MACE-MPA-0 (machine-learned potential) run on AuScGa2 (Fm-3m) finished: formation energy = -0.39 eV/atom
SCAN run on YAgSTe (Pmm2, orthorhombic) finished: formation energy = -1.23 eV/atom
GGA-PBEsol run on WCoNi2 (F-43m, cubic) finished: formation energy = 0.06 eV/atom
PET-MAD-S 1.6 (machine-learned potential) run on AlBNSb (R3m) finished: formation energy = 0.06 eV/atom